Simulation summary

DFT-r2SCAN run on CaCoAsH in No. 129 finished: minimum swap energy ΔE_swap over pairs of unlike atoms = 4.16 eV